First-principles data

Task: estimate the r2SCAN+rVV10 result for the band of the Si-H stretch of SiH bonded to three Si (one mode per cell) at the reacting site after the step GeH4(g) → GeH3* + H* (at two bonded surface atoms (bare Si and bare Si)) on otherwise H-saturated Si(110) surface (simulation cell of 1.3 nm²) (remark: not checked against measurements; the product may have lower forms).
Answer: integrated IR absorption intensity per cell, polarised along the surface normal 9.2 km/mol

Task: estimate the r2SCAN+rVV10 result for the band of the bend of OH bonded to Si (mixed with the rock of CH3 bonded to Si; 2 modes per cell) on α-cristobalite SiO₂(101) surface with 2.4 trimethylsiloxy and 2.4 OH groups per nm² (simulation cell of 1.6 nm²) (remark: not checked against measurements; one of several forms of this termination; less sure, as it couples to atoms that were held).
Answer: integrated IR absorption intensity per cell, polarised along the surface normal 29 km/mol

Q: What does r2SCAN+rVV10 give for the band of the bend of OH bonded to two Al (mixed with the rock of CH3 bonded to Al; the 4th highest in wavenumber of 4 such; one mode per cell) at the reacting site after the step O-SiMe3* + AlMe3 → O-AlMe2* + SiMe4 (earlier: SiMe3(NMe2) binds at O-H and loses NMe2 as HNMe2) on hydroxylated α-Al2O3(0001), with 15.3 bridging OH per nm² (1.4 nm² cell) (remark: not checked against measurements; the product may have lower forms; less sure, as it couples to atoms that were held)?
A: The integrated IR absorption intensity per cell, polarised along the surface normal is 0.2 km/mol.

Q: What does PBEsol give for the band of the In-O stretch of OH bonded to Al and In (mixed with the bend of OH bonded to Al and In; the lower in wavenumber of 2 such; one mode per cell) at the reacting site before the step O-H* + O-AlMe2* → (O)2AlMe* + CH4 (earlier: AlMe3 monomer binds at O-H and loses Me as CH4) on amorphous InGaZnO4 with 6.9 OH per nm² (1.2 nm² cell) (remark: not checked against measurements; one small patch, and a learned potential made the glass; less sure, as it couples to atoms that were held)?
A: The integrated IR absorption intensity per cell, polarised along the surface normal is 1.1 km/mol.

Q: What does rev-vdW-DF2 give for the band of the O-H stretch of OH bonded to Ge (one mode per cell) at the reacting site after the step O-H* + Hf(NEtMe)4 → O-Hf(NEtMe)3* + HNEtMe on OH/H-terminated Ge(100)-(2×1) (one of each per dimer, all OH on the same side of the dimer row) (simulation cell of 1.3 nm²) (remark: not checked against measurements; the product may have lower forms)?
A: The integrated IR absorption intensity per cell, polarised along the surface normal is 4.1 km/mol.

Task: estimate the r2SCAN+rVV10 result for the band of the rock of CH3 bonded to N (the 2nd highest in wavenumber of 3 such; 3 modes per cell) at the reacting site after the step O-H* + Hf(NMe2)4 → O-Hf(NMe2)3* + HNMe2 on Si₀.₅Ge₀.₅(100) with OH bonded to each dimer's Si and H bonded to its Ge, alternating from side to side along the dimer row (simulation cell of 1.2 nm²) (remark: not checked against measurements; one random arrangement of the alloy; the product may have lower forms).
Answer: integrated IR absorption intensity per cell, polarised along the surface normal 3.5 km/mol

Task: estimate the PBEsol result for the band of the umbrella of CH3 bonded to Si (3 modes per cell) at the reacting site after the step N-H* + SiMe3(NMe2) → N-SiMe3* + HNMe2 on β-Si₃N₄(10-10) with surface densities of 4.5 nm⁻² for NH₂ and 4.5 nm⁻² for NH (simulation cell of 1.3 nm²) (remark: not checked against measurements; the product may have lower forms; rough, from few k-points).
Answer: IIR per cell (in-plane, x + y) 110 km/mol

Task: estimate the rev-vdW-DF2 result for the band of the Sn-O stretch of O bonded to Hf and two Sn (mixed with the skeletal bend at Hf bonded to three Cl and three O; skeletal bend at Sn bonded to six O; one mode per cell) at the reacting site after the step HfCl4 → HfCl3* + Cl* on adsorbate-free rutile SnO₂(110) (simulation cell of 1.3 nm²) (remark: not checked against measurements; the product may have lower forms; less sure, as it couples to atoms that were held).
Answer: integrated IR absorption intensity per cell, polarised along the surface normal 29 km/mol

Q: What does PBEsol give for the band of the Ir-O stretch of O bonded to Ir and Mo (mixed with the Mo-Cl stretch of Cl bonded to Ir and Mo; one mode per cell) at the reacting site after the step MoO2Cl2 → MoOCl2* + O* on clean Ir(111) (simulation cell of 1.0 nm²) (remark: not checked against measurements; the product may have lower forms)?
A: The integrated IR absorption intensity per cell, polarised along the surface normal is 0.1 km/mol.

Task: estimate the rev-vdW-DF2 result for the band of the symmetric Ru-O stretch of O bonded to Pt and Ru (one mode per cell) at the reacting site after the step RuO4 → RuO3* + O* on clean Pt(111) (simulation cell of 1.1 nm²) (remark: not checked against measurements; the product may have lower forms).
Answer: integrated IR absorption intensity per cell, polarised along the surface normal 3.3 km/mol

Q: What does r2SCAN+rVV10 give for the band of the C-H stretch of CH3 bonded to N (the lower in wavenumber of 2 such; one mode per cell) at the reacting site after the step SiMe2(NMe2)2 → SiMe2(NMe2)* + NMe2* on pristine m-HfO₂(-111) surface (simulation cell of 1.3 nm²) (remark: not checked against measurements; the product may have lower forms)?
A: The integrated IR absorption intensity per cell, polarised along the surface normal is 4.8 km/mol.

Q: What does r2SCAN+rVV10 give for the band of the skeletal bend at C bonded to O and Ru (mixed with the skeletal bend at Ru bonded to C and 9 Ru; 2 modes per cell) at the reacting site after the step CoCp(CO)2 → Co(C5H5)(CO)* + CO* on clean Ru(0001) (simulation cell of 1.0 nm²) (remark: not checked against measurements; the product may have lower forms)?
A: The integrated IR absorption intensity per cell, polarised along the surface normal is 0.0 km/mol.

Q: What does PBEsol give for the band of the symmetric C-H stretch of CH3 bonded to Si (3 modes per cell) at the reacting site after the step Si-H* + SiMe3(NMe2) → Si-SiMe3* + HNMe2 on 4H-SiC(0001), with one H on each top Si atom (1.0 nm² cell) (remark: not checked against measurements; the product may have lower forms)?
A: The integrated IR absorption intensity per cell, polarised along the surface normal is 11 km/mol.

Task: estimate the PBEsol result for the band of the O-H stretch of weakly hydrogen-bonded OH bonded to three La (the lower in wavenumber of 2 such; one mode per cell) on hydroxylated hexagonal La2O3(0001), with 10.0 OH per nm² (1.2 nm² cell) (remark: not checked against measurements; one of several forms of this termination; rough, from few k-points).
Answer: IIR per cell (in-plane, x + y) 61 km/mol

Task: estimate the rev-vdW-DF2 result for the band of the antisymmetric Al-N stretch of NH bonded to three Al (2 modes per cell) at the reacting site after the step N-H* + N-Hf(NH2)3* → (N)2Hf(NH2)2* + NH3 (earlier: HfCl4 binds at N-H and loses Cl as HCl, then NH3 replaces the grafted group's Cl with NH2, releasing HCl (three times)) on AlN(10-10) passivated with one NH₂ group on every outermost Al and one H atom on every outermost N (simulation cell of 0.9 nm²) (remark: not checked against measurements; the product may have lower forms; less sure, as it couples to atoms that were held).
Answer: integrated IR absorption intensity per cell, polarised along the surface normal 1.5 km/mol